{"compound": "MgPtCuIn", "space_group": "F-43m", "system": "(110) surface, 4.5 Å film", "method": "LDA", "density of states within about 0.2 eV of the Fermi energy [states/eV per atom]": 0.497}
{"compound": "B1 gallium phosphide", "method": "rSCAN", "density of states within about 0.2 eV of the Fermi energy [states/eV per atom]": 0.513, "average vF [10⁵ m/s]": 8.085}
{"compound": "Ti4C2PSe(11-20) surface", "space_group": "P-6m2, hexagonal", "system": "8.0 Å thin film", "method": "LDA", "density of states within about 0.2 eV of the Fermi energy [states/eV per atom]": 0.476}
{"compound": "Au2Cu(001) surface", "space_group": "I4/mmm, tetragonal", "system": "5.5 Å thin film", "method": "HSE06", "density of states within about 0.2 eV of the Fermi energy [states/eV per atom]": 0.250}
{"compound": "Y4RuIr2", "space_group": "R-3m", "system": "(0001) surface, 15.5 Å film", "method": "r2SCAN+D3(BJ)", "density of states within about 0.2 eV of the Fermi energy [states/eV per atom]": 0.529}
{"compound": "Y5P4S", "system": "slab model of the (100) surface, ~9 Å slab cut parallel to {310} of the cubic parent structure, with Sc occupying the outermost Y sites", "method": "HSE03", "density of states within about 0.2 eV of the Fermi energy [states/eV per atom]": 0.224}
{"compound": "BaTiRhP2", "space_group": "I-4m2, tetragonal", "method": "BEEF-vdW", "density of states within about 0.2 eV of the Fermi energy [states/eV per atom]": 0.446}
{"compound": "MoRuGe(11-20) surface", "space_group": "P-6m2, hexagonal", "system": "6.3 Å thin film", "method": "HSE06", "density of states within about 0.2 eV of the Fermi energy [states/eV per atom]": 0.511}
{"compound": "NiAuSnSb(11-20) surface", "space_group": "P3m1, trigonal", "system": "4.1 Å thin film", "method": "HSE06", "density of states within about 0.2 eV of the Fermi energy [states/eV per atom]": 0.398}
{"compound": "Ca2Ni2Ge(100) surface", "space_group": "C2/c, monoclinic", "system": "8.9 Å thin film", "method": "r2SCAN+rVV10", "remark": "doubtful", "density of states within about 0.2 eV of the Fermi energy [states/eV per atom]": 0.582}
{"compound": "UCoAs2", "space_group": "P4/nmm, tetragonal", "method": "LDA+SOC", "remark": "doubtful", "density of states within about 0.2 eV of the Fermi energy [states/eV per atom]": 1.609, "maximum local spin moment [Bohr magnetons]": 0.779, "max. abs. orbital moment on a single atom [Bohr magnetons]": 1.156}
{"compound": "Y3AgAl3Ge2(10-10) surface", "space_group": "P-62m, hexagonal", "system": "12.1 Å thin film", "method": "r2SCAN", "remark": "doubtful", "density of states within about 0.2 eV of the Fermi energy [states/eV per atom]": 0.450}